Q: What does HSE06+D3(BJ) give for MoSSe in Cm (+2.25% biaxial strain in the (100) plane)?
A: The calculated smallest direct gap is 1.695 eV, the energy relative to the unstrained cell is 15.48 meV/atom and the mean in-plane stress, positive in tension is 6.029 GPa.

Q: What does AM05 give for HfZrSi2O8 in I-4 (+1.2% biaxial strain in the (001) plane)?
A: The calculated smallest direct gap is 4.348 eV.